Q: What does GGA-PBEsol give for CaFe2P2 (calcium iron phosphide) (No. 139)?
A: The B0 is 112 GPa.

Q: What does r2SCAN+rVV10 give for CdO6Sb2 (No. 162)?
A: The B0 is 135 GPa.

Q: What does r2SCAN meta-GGA give for ThFe2SiC (Cmcm)?
A: The B0 is 144 GPa.

Task: estimate the GGA-PBEsol result for Ca8CsGa9O42Si6Ta2Te (No. 5).
Answer: B0 97 GPa